Calculated properties

Crystal & Space group & System & Theory & Remark & Result \\
\hline
bond scission in AlH(CH$_3$)$_2$* forming Al(CH$_3$)$_2$* + H* on Al-terminated θ-CuAl$_2$(001) after preadsorption of 9.6 Cl atoms nm⁻² & - & 1.46 nm² cell & harmonic transition-state theory on r2SCAN+rVV10//rev-vdW-DF2 & the same calculation in rev-vdW-DF2 missed its lab check on clean surfaces' barriers; the surface itself rearranges; the layer rearranges into a higher form than its reference, and a lower one may exist; the layer has a lower arrangement that the search missed; may include a further rebuilding of the surface & log10 of the forward rate constant in s⁻¹ (200 °C) 9.7; log10 of the forward rate constant in s⁻¹ (300 °C) 10.1; log10 of the forward rate constant in s⁻¹ (400 °C) 10.5 \\
cubic hafnium monocarbide (HfC) & No. 225 & Na interstitial (Na$_{i}$) & DFT (r2SCAN) & - & Bader charge of Na 0.69 e; magnetic moment of Na 0 μB; relaxation volume 16.6 Å³; shortest Na-C distance 2.13 Å; shortest Na-Hf distance 2.28 Å \\
a-InGaZnO$_4$ (cooling rate 3 K/ps) & - & Zn atom (bonded to 4 O; 2.87 Å from the defect) at an O vacancy (charge +2; the missing O was bonded to 1 Ga and 2 Zn; nearest metals Zn at 2.1 Å, Ga at 2.1 Å, Zn at 2.9 Å, In at 2.9 Å and Ga at 3.1 Å) & DFT (r2SCAN) & not checked against measurements; a learned potential made the glass; includes a lasting rearrangement of the glass; without the cell's charged background, about 0.2 eV higher per unit of positive charge; with the core hole its sign may differ & initial-state Zn 1s binding-energy shift (relative to its element's mean in the defect-free film) 0.09 eV; initial-state Zn 1s binding-energy shift (relative to the same atom without the defect) -0.15 eV \\
AlN(10-10) surface with each top-layer Al capped by one NH$_2$ and each top-layer N by one H & - & band of the Al-N stretch of NH2 bonded to Al (mixed with the motion of the slab's own bonds; rock of NH2 bonded to Al; 5 modes per cell) at the reacting site after the step N-H* + HfCl4 → N-HfCl3* + HCl, 0.9 nm² cell & DFT (PBEsol) & not checked against measurements; the product may have lower forms; rough, from few k-points & infrared intensity (per cell, summed over both in-plane directions) 190 km/mol \\
solid Ti(C10H18N2P)3 (C10H18N2P has SMILES CC(C)(C)c1n[n-]c(C(C)(C)C)p1) & - & molecular crystal, space group P-1, 2 formula units per primitive cell, an ordered model of a disordered crystal & r2SCAN-D4//rev-vdW-DF2 & the same calculation in rev-vdW-DF2 missed its lab check on differences between like compounds & static sublimation energy (no vibrations) 151.0 kJ/mol; sublimation enthalpy at 298 K (estimated as the static energy minus 2RT) 146.0 kJ/mol; D4 dispersion part of the static sublimation energy 112.7 kJ/mol \\
hydroxylated wurtzite ZnO(0001), with 5.6 bridging OH per nm² & - & surface Zn atom (bonded to 4 O; 1.3 Å below the adsorbate-free surface's top heavy atom; one of 2 alike) beside intact adsorbed NH3, coverage 0.92 per nm² & r2SCAN on r2SCAN+rVV10 geometries & the slab has an unscreened polarization field; a bond of the surface opens & Bader charge of Zn (ground state) 1.28 e; Bader charge of Zn (with the core hole, counting its charge) 1.84 e \\
gaseous MgFCl & - & name: chlorofluoromagnesium & binary-encounter-Bethe (BEB) theory on G0W0 levels//ωB97X-D3(BJ) & this method missed its lab check & peak total electron-impact ionization cross section 6.99 Å² \\
MoBr4 adsorbed on Si-terminated Mo3Si(110) precovered with 7.4 Cl per nm² & - & 1.35 nm² cell & RPBE//rev-vdW-DF2 & the same calculation in rev-vdW-DF2 missed its lab check on clean surfaces; the layer rearranges into a higher form than its reference, and a lower one may exist; it may split as it lands; it binds differently on the clean surface & change in adsorption energy from the clean surface (positive if weaker) 2.37 eV \\
orthorhombic iridium monosilicide (IrSi) & No. 62 & Al dopant on a Si site (Al$_{Si}$) & DFT (r2SCAN) & - & Bader charge of Al 2.19 e; magnetic moment of Al 0 μB; relaxation volume 1.7 Å³; shortest Al-Ir distance 2.50 Å; shortest Al-Si distance 2.71 Å \\
zinc-blende GaAs & F-43m & S on As's site next to a vacancy of Ga, charge 0, spin 1, about Cs symmetry, nucleus: As with 4 Ga at 2.45 to 2.48 Å, 4.09 Å from the atom with the most spin, mean of 2 alike & r2SCAN on HSE06 geometries & the ground state is unsure; the isotropic part lacks core polarization; in a test radical the isotropic part was over 25% off the all-electron value & isotropic ⁷⁵As hyperfine coupling a 11.0 MHz; axial ⁷⁵As hyperfine coupling b (A∥ = a + 2b) 9.17 MHz \\
gas-phase abstraction Pt(CH3)2(cod) + F → Pt(CH2)(CH3)(cod) + HF & - & cod: 1,5-cyclooctadiene & PW6B95-D3(BJ)//ωB97X-D3(BJ) & the same calculation in ωB97M-V missed its lab check on transition metals' reaction enthalpies & reaction enthalpy at 298 K -157.7 kJ/mol \\
hydroxylated monoclinic ZrO2(-111), with 2.3 terminal OH, 2.3 bridging OH and 2.3 H2O per nm² & - & reaction O-H* + Si2Cl6 → O-Si(SiCl3)Cl2* + HCl (first ligand exchange; SiCl3 = trichlorosilyl), 1.33 nm² cell & RPBE//r2SCAN+rVV10 & not checked against measurements; other bonds change too & reaction energy (from the separated reactants to the separated products) 0.20 eV; reaction energy (from the separated reactants to the adsorbed products, before desorption) 0.25 eV; desorption energy of the gaseous product -0.06 eV \\
the reaction SiH3CH3* → SiH2CH3* + H* on Co/Si-terminated CoSi(100) precovered with 4.3 PF3 per nm² & - & 1.17 nm² cell & harmonic transition-state theory on rev-vdW-DF2 & this method missed its lab check on clean surfaces' barriers & log10 of the forward rate constant in s⁻¹ (200 °C) 11.1; log10 of the forward rate constant in s⁻¹ (300 °C) 11.4; log10 of the forward rate constant in s⁻¹ (400 °C) 11.6; log10 of the backward rate constant in s⁻¹ (300 °C, per site at unit coverages) 12.4; log10 of the reaction probability per collision from the gas (300 °C, if the layer doesn't block it) 0.0 \\
hafnon (hafnium orthosilicate) & - & La dopant on a Hf site (La$_{Hf}$), net spin 1 μB at charge 0 and 0 μB at charge -1 & HISS & such values missed their lab check & emission width at 0 K (electron capture at charge 0) 0.65 eV \\
amorphous In-Ga-Zn oxide (In:Ga:Zn = 3:1:2) & - & O atom (bonded to 1 In and 2 Ga; 3.16 Å from the defect) at an O vacancy holding two H (charge 0; as two H on metals; the missing O was bonded to 1 In and 2 Zn; nearest metals Zn at 2.0 Å, In at 2.0 Å, Zn at 2.3 Å, In at 3.2 Å and Ga at 3.5 Å) & DFT (r2SCAN) & not checked against measurements; a learned potential made the glass; with the core hole its sign may differ & initial-state O 1s binding-energy shift (relative to its element's mean in the defect-free film) 0.75 eV; initial-state O 1s binding-energy shift (relative to the same atom without the defect) 0.01 eV \\
alpha-quartz silicon dioxide & - & P dopant on a Si site next to a Zr dopant on a Si site (P$_{Si}$–Zr$_{Si}$), charge 0, spin 1/2, about C1 symmetry, nucleus: Si with 4 O at 1.61 to 1.63 Å, 3.02 Å from the atom with the most spin & DD-PBE0 on HSE06 geometries & this charge is never the stable one; the isotropic part lacks core polarization & isotropic ²⁹Si hyperfine coupling a -26.3 MHz; axial ²⁹Si hyperfine coupling b (A∥ = a + 2b) -2.83 MHz \\
SiI$_3$OCH$_3$* dissociation to SiI$_2$OCH$_3$* + I* over Si-terminated HfSi(210) (lattice constants b < c < a) & - & - & harmonic transition-state theory on rev-vdW-DF2 & this method missed its lab check on barriers; an adsorbate has partly split; it probably has a faster way to split & log10 of the forward rate constant in s⁻¹ (200 °C) 11.7; log10 of the forward rate constant in s⁻¹ (300 °C) 11.8; log10 of the forward rate constant in s⁻¹ (400 °C) 11.9 \\
fluorinated bixbyite In2O3(111), with 3.4 F per nm² & - & ligand transfer F* + AlCl(CH3)2 → CH3* + AlFCl(CH3), which hands CH3 to a top In atom (originally bonded to 3 O and 3 F; already with 2 CH3 in place of as many F; already 2.7 Å from its original site), 1.78 nm² cell & transition-state theory on ωB97M-V//r2SCAN+rVV10 & r2SCAN+rVV10 missed its lab check on barriers; the barrier may be largely the molecule's release from another site; the products lie above the transition state; the reagent may bind far more strongly at the surface's O & log10 of the rate constant of crossing the barrier in s⁻¹ (from the adsorbed state, 150 °C) -6.7; log10 of the rate constant of crossing the barrier in s⁻¹ (from the adsorbed state, 250 °C) -3.1; log10 of the rate constant of crossing the barrier in s⁻¹ (from the adsorbed state, 350 °C) -0.6 \\
amorphous In-Ga-Zn oxide (In:Ga:Zn = 1:4:1) & - & O atom (of a hydroxyl; neighbours Ga at 1.94 Å (which has 5 O), In at 2.36 Å (6 O); H at 0.968 Å; 0.97 Å from the defect) at interstitial H (charge -1; as a hydroxyl; nearest metals Ga at 2.4 Å, Ga at 2.7 Å, In at 2.8 Å, In at 3.0 Å and Ga at 3.1 Å) & DFT (r2SCAN) & not checked against measurements; a learned potential made the glass; metals trap two of the electrons, and in HSE06 such forms are almost never as stable as charge +1; without the cell's charged background, about 0.2 eV higher per unit of positive charge; with the core hole its sign may differ & initial-state O 1s binding-energy shift (relative to its element's mean in the defect-free film) 0.61 eV; initial-state O 1s binding-energy shift (relative to the same atom without the defect) 1.14 eV \\
amorphous In-Zn oxide (In:Zn = 2:1) & - & O atom (neighbours In at 2.10 Å (which has 5 O), In at 2.15 Å (3 O), In at 2.20 Å (6 O); 3.15 Å from the defect) at an O vacancy (charge 0; the missing O was bonded to 3 In; nearest metals In at 1.6 Å, In at 2.0 Å, In at 2.4 Å, Zn at 3.1 Å and In at 3.5 Å) & DFT (r2SCAN) & such values missed their lab check; a learned potential made the glass & quadrupole coupling C_Q of ¹⁷O 5.43 MHz; field-gradient asymmetry η 0.54 \\
gas-phase protonolysis TS for SiBr$_4$ + H$_2$O$_2$ → SiBr$_3$OOH + HBr & - & singlet path & ωB97X-D3(BJ) & - & magnitude of the imaginary frequency 357 cm-1; total Hirshfeld charge on the first reactant's atoms -0.14 e \\
a single Mg adatom at an A step (with a square microfacet) of Cu(111) & - & - & r2SCAN+rVV10 & this method missed its lab check on metal adatoms & adsorption energy at the step's foot, from the free atom (negative if bound) -2.551 eV \\
beta-silicon nitride & - & Hf dopant on a Si site next to an O dopant on a N site (Hf$_{Si}$–O$_{N}$), charge +1, on the N site with 3 Si at 1.73 Å, atom: Hf with 4 N at 1.97 to 2.76 Å and 1 O at 2.04 Å, part of the defect & HSE06 ΔSCF on r2SCAN geometries & such values missed their lab check, which had only other elements; the frozen core may make Hf's shifts 10 to 20% too large & core-level Hf 4f binding-energy shift (relative to Hf on Si's site at charge 0) 1.20 eV \\
polar Pca2₁ HfO$_2$ with cation-site fractions of 6.25% Ba and 12.5% Ta & - & stress-free, one quasi-random Hf26Ta4Ba2O64 cell, single domain, axis 1 the long one and 3 along the polarization as counted from fluorite & DFT (r2SCAN) & not checked against measurements & piezoelectric constant e33 -1.57 C/m²; piezoelectric constant e31 -2.82 C/m²; piezoelectric constant e32 -2.17 C/m²; piezoelectric constant e15 -0.47 C/m²; piezoelectric constant e24 0.45 C/m² \\
amorphous In-Zn-O with In:Zn = 5:1 & - & In atom (bonded to 6 O; 3.45 Å from the defect) at interstitial H (charge -1; as a hydroxyl; nearest metals Zn at 2.6 Å, In at 2.6 Å, In at 2.7 Å, In at 2.8 Å and In at 2.8 Å) & DFT (r2SCAN) & not checked against measurements; a learned potential made the glass; it may ionize in a larger cell; metals trap two of the electrons, and in HSE06 such forms are almost never as stable as charge +1; includes a lasting rearrangement of the glass; without the cell's charged background, about 0.2 eV higher per unit of positive charge; with the core hole its sign may differ & initial-state In 1s binding-energy shift (relative to its element's mean in the defect-free film) 0.21 eV; initial-state In 1s binding-energy shift (relative to the same atom without the defect) -0.07 eV \\
clean Si(001)-(2×1) surface with rebonded SB step edges & - & reaction C2H2(g) → C2H2* (addition to dangling bonds; one C atom bonds to each site) at two neighbouring rebonded atoms at a step's foot (bare Si and bare Si), 4.73 nm² cell & r2SCAN+rVV10 & a structure isn't fully relaxed; the steps were kept buckled, though a level form with spins is lower in some methods; the surface has already gained unpaired spins & zero-point correction to the adsorption energy before reaction 0.14 eV \\
bare W(110) & - & C atom (bonded to H, N and 2 C; one of 2 alike) of intact adsorbed SiH3(NiPr2), coverage 0.88 per nm² & r2SCAN ΔSCF on r2SCAN+rVV10 geometries & not checked against measurements; partly dissociated, with a bond stretched by over 18%; at best metastable, as a reacted form is lower & initial-state part of the C 1s shift (relative to C bonded to H, N and 2 C in gaseous SiH3(NiPr2), after adding the adsorbate-free surface's work function) 0.81 eV \\
ordered Hf$_{0.5}$Zr$_{0.5}$O$_2$ & No. 7 & La dopant on a Hf site next to an Y dopant on a Hf site (La$_{Hf}$–Y$_{Hf}$), polar orthorhombic phase, Hf and Zr in alternate (001) planes, charge -1, spin 1/2, about C1 symmetry, nucleus: O with 1 O at 2.13 Å, 1 Hf at 2.19 Å, 2 Zr at 2.19 to 2.28 Å and 1 Y at 2.38 Å, 2.13 Å from the atom with the most spin & hybrid DFT (HSE06) & this charge is never the stable one & principal ¹⁷O hyperfine value (smallest in size) -7.50 MHz; principal ¹⁷O hyperfine value (middle in size) -7.66 MHz; principal ¹⁷O hyperfine value (largest in size) -193 MHz; core-polarization part of the isotropic ¹⁷O hyperfine coupling 53.0 MHz \\
rhombohedral perovskite lanthanum aluminum oxide & - & Zn hopping between interstitial positions, path: the lowest for long-range travel, charge +2 & DFT (PBEsol) & rough, as the host's stress is far from linear; not checked against measurements & lowest principal value of the saddle's elastic dipole less the ground state's orientation average (positive if it expands the crystal) -9.6 eV; middle principal value of the saddle's elastic dipole less the ground state's orientation average (positive if it expands the crystal) -6.7 eV; highest principal value of the saddle's elastic dipole less the ground state's orientation average (positive if it expands the crystal) 27.2 eV \\
amorphous In-Zn-O with In:Zn = 1:2 & - & O atom (bonded to 2 In and 2 Zn; to 2 In and 1 Zn without the defect; 3.38 Å from the defect) at interstitial H (charge -1; as a hydroxyl; nearest metals Zn at 2.5 Å, Zn at 2.6 Å, Zn at 2.7 Å, Zn at 2.8 Å and Zn at 2.9 Å) & DFT (r2SCAN) & such values missed their lab check; a learned potential made the glass; it may ionize in a larger cell; metals trap two of the electrons, and in HSE06 such forms are almost never as stable as charge +1; includes a lasting rearrangement of the glass & quadrupole coupling C_Q of ¹⁷O 1.94 MHz; field-gradient asymmetry η 0.31 \\
layered hexagonal GaN doped with 33.3 cat% Lu, held flat & - & clamped to the wurtzite phase's (0001) plane at -3% biaxial strain, one quasi-random Ga32Lu16N48 cell & r2SCAN+rVV10 & - & effective coordination number of Ga 3.2; mean bond length of Ga 1.877 Å; effective coordination number of Lu 4.1; mean bond length of Lu 2.167 Å; effective coordination number of N 3.0; mean bond length of N 1.931 Å \\
amorphous Ga-Zn-O with Ga:Zn = 2:1 & - & Ga atom (bonded to 4 O; 3.77 Å from the defect) at an O vacancy with one H 3.4 Å away (charge +1; as H on metal; the missing O was bonded to 2 Ga and 1 Zn; the metals nearest to the vacant site are Ga at 1.7 Å, Ga at 2.0 Å, Zn at 2.1 Å, Ga at 3.3 Å and Zn at 3.4 Å) & DFT (r2SCAN) & such values missed their lab check; a learned potential made the glass; the sign means little, as η is near 1 & quadrupole coupling C_Q of ⁷¹Ga -21.4 MHz; field-gradient asymmetry η 0.97 \\